At the HSE06 ΔSCF on r²SCAN+rVV10 geometries level, a C atom (bonded to 3 H and Ga; one of 3 alike) of intact adsorbed GaMe3 on α-quartz SiO2(10-10) with 7.6 vicinal silanols per nm² (coverage 0.76 per nm²) (remark: not checked against measurements) shows a ΔEB(C 1s) relative to gas-phase TMGa (C bound to 3 H and Ga) of -0.62 eV.

At the PBEsol ΔSCF on r²SCAN+rVV10 geometries level, a C atom (in C4FeO4; bonded to O and Fe; one of 4 alike) of the adsorbed product of the step Fe(CO)5 → Fe(CO)4* + CO on hydroxylated monoclinic HfO2(-111), with 2.3 terminal OH and 2.3 bridging OH per nm² (coverage 0.76 per nm²) (remark: not checked against measurements; the product may have lower forms; less sure, as electrons probably drifted into a level that the hole pulls down) shows a core-level C 1s binding-energy shift (relative to C bonded to O and Fe in gaseous Fe(CO)5, a mean over 5 such atoms) of -1.86 eV.